{"compound": "(010) Ge4Si3C surface", "space_group": "Cm, No. 8", "system": "3.8 Å thick film", "method": "PET-OMat-S (machine-learned potential)", "surface energy γ [J m-2]": 0.67}